Calculated properties

LDA gives SnAu [P6/mmm] (2 + 2 superlattice) a near-Fermi-level density of states (DOS, window half-width ≈ 0.4 eV) of 0.482 states/eV per atom.
WC predicts that PdRhAl4 [P4/mmm, #123] ((1,1) superlattice) has a near-Fermi-level density of states (DOS, window half-width ≈ 0.4 eV) of 0.448 states/eV per atom.
r²SCAN gives Sr2Mg4CuAu [Amm2, #38] ((1,1) superlattice) a near-Fermi-level density of states (DOS, window half-width ≈ 0.4 eV) of 0.513 states/eV per atom.
HSE06 predicts that BaCo3Pb2 [P6/mmm] (remark: doubtful: the cell isn't fully relaxed) has a near-Fermi-level density of states (DOS, window half-width ≈ 0.4 eV) of 0.481 states/eV per atom, a spin polarization near the Fermi level of -13.56 %, a GH of 14.49 GPa, an E_VRH of 39.99 GPa, a stiffness matrix element C11 of 74.08 GPa and a stiffness matrix element C12 of 55.41 GPa.